First-principles data

Within r²SCAN, CaY2In2 in P4/mbm is found to have a mean Bader basin volume (Ca) of 18.3 Å³, a mean Bader basin volume (Y) of 21.3 Å³ and a mean Bader basin volume (In) of 43.1 Å³.

Within r²SCAN, orthorhombic BaYSn₃ in No. 63 is found to have a mean Bader basin volume (Ba) of 29.6 Å³, a mean Bader basin volume (Y) of 19.2 Å³ and a mean Bader basin volume (Sn) of 38.2 Å³.

ScMnRu in Imma was studied in r²SCAN, where its mean Bader basin volume (Sc) equals 11.2 Å³, its mean Bader basin volume (Mn) equals 15.1 Å³ and its mean Bader basin volume (Ru) equals 22.2 Å³.

Within r2SCAN+rVV10, triclinic C₁₂H₆O₄·2H₂O in No. 2 is found to have a mean Bader basin volume (C) of 10.8 Å³, a mean Bader basin volume (H) of 3.4 Å³ and a mean Bader basin volume (O) of 17.7 Å³.

Within r²SCAN, Y2Au4CdIn in P4/mmm is found to have a mean Bader basin volume (Y) of 14.5 Å³, a mean Bader basin volume (Au) of 25.1 Å³, a mean Bader basin volume (Cd) of 18.4 Å³ and a mean Bader basin volume (In) of 19.4 Å³.

Within r²SCAN, Sc5NpN6 in C2/m is found to have a mean Bader basin volume (Sc) of 9.0 Å³, a mean Bader basin volume (Np) of 15.9 Å³ and a mean Bader basin volume (N) of 13.9 Å³.

Within r²SCAN, monoclinic ScHf₆N in No. 15 is found to have a mean Bader basin volume (Sc) of 12.8 Å³, a mean Bader basin volume (Hf) of 22.8 Å³ and a mean Bader basin volume (N) of 11.6 Å³.

Within r²SCAN, FrZn3F9 in P6/mmm is found to have a mean Bader basin volume (Fr) of 35.9 Å³, a mean Bader basin volume (Zn) of 7.5 Å³ and a mean Bader basin volume (F) of 14.0 Å³.

Within r²SCAN, orthorhombic HfGa in No. 63 is found to have a mean Bader basin volume (Hf) of 16.1 Å³ and a mean Bader basin volume (Ga) of 20.9 Å³.

trigonal Hf₂Rh₃Zn in No. 164 was studied in r²SCAN, where its mean Bader basin volume (Hf) equals 12.5 Å³, its mean Bader basin volume (Rh) equals 19.3 Å³ and its mean Bader basin volume (Zn) equals 12.4 Å³.

Within r2SCAN+rVV10, rhombohedral CdZnAsBr in No. 160 is found to have a mean Bader basin volume (Cd) of 23.1 Å³, a mean Bader basin volume (Zn) of 17.6 Å³, a mean Bader basin volume (As) of 31.3 Å³ and a mean Bader basin volume (Br) of 35.9 Å³.

Within r2SCAN+rVV10, tetragonal CsIr₂Sb₂ in No. 139 is found to have a mean Bader basin volume (Cs) of 35.0 Å³, a mean Bader basin volume (Ir) of 22.6 Å³ and a mean Bader basin volume (Sb) of 28.1 Å³.

trigonal RbTlMgCl₆ in No. 149 was studied in r2SCAN+rVV10, where its mean Bader basin volume (Rb) equals 28.8 Å³, its mean Bader basin volume (Tl) equals 17.6 Å³, its mean Bader basin volume (Mg) equals 5.5 Å³ and its mean Bader basin volume (Cl) equals 33.4 Å³.

Within r2SCAN+rVV10, triclinic Au₂RuF₈ in No. 2 is found to have a mean Bader basin volume (Au) of 20.6 Å³, a mean Bader basin volume (Ru) of 9.6 Å³ and a mean Bader basin volume (F) of 13.3 Å³.

orthorhombic Ni₅Ge₃ in No. 65 was studied in r²SCAN, where its mean Bader basin volume (Ni) equals 11.0 Å³ and its mean Bader basin volume (Ge) equals 13.0 Å³.

tetragonal YbPd₅Ga₂ in No. 139 was studied in r²SCAN, where its mean Bader basin volume (Yb) equals 14.0 Å³, its mean Bader basin volume (Pd) equals 17.9 Å³ and its mean Bader basin volume (Ga) equals 11.3 Å³.

rhombohedral Hf₂RuAl₃ in No. 166 was studied in r²SCAN, where its mean Bader basin volume (Hf) equals 15.9 Å³, its mean Bader basin volume (Ru) equals 30.9 Å³ and its mean Bader basin volume (Al) equals 12.4 Å³.

ScPd8In2 in C2/m was studied in r²SCAN, where its mean Bader basin volume (Sc) equals 10.0 Å³, its mean Bader basin volume (Pd) equals 17.1 Å³ and its mean Bader basin volume (In) equals 15.2 Å³.

Within r²SCAN, orthorhombic HfTiC in No. 59 is found to have a mean Bader basin volume (Hf) of 20.3 Å³, a mean Bader basin volume (Ti) of 10.2 Å³ and a mean Bader basin volume (C) of 14.0 Å³.

Within r2SCAN+rVV10, KInBr3 in P-3 is found to have a mean Bader basin volume (K) of 22.2 Å³, a mean Bader basin volume (In) of 21.0 Å³ and a mean Bader basin volume (Br) of 40.4 Å³.

Within r²SCAN, CmAg5 in F-43m is found to have a mean Bader basin volume (Cm) of 21.1 Å³ and a mean Bader basin volume (Ag) of 19.6 Å³.

CsRb2LaF6 in C2/m was studied in r²SCAN, where its mean Bader basin volume (Cs) equals 37.5 Å³, its mean Bader basin volume (Rb) equals 28.8 Å³, its mean Bader basin volume (La) equals 19.4 Å³ and its mean Bader basin volume (F) equals 19.8 Å³.

hexagonal ScNi₆Ge₆ in No. 191 was studied in r²SCAN, where its mean Bader basin volume (Sc) equals 10.7 Å³, its mean Bader basin volume (Ni) equals 11.5 Å³ and its mean Bader basin volume (Ge) equals 15.4 Å³.

Co6NiPt5 in Immm was studied in r²SCAN, where its mean Bader basin volume (Co) equals 10.1 Å³, its mean Bader basin volume (Ni) equals 10.8 Å³ and its mean Bader basin volume (Pt) equals 16.8 Å³.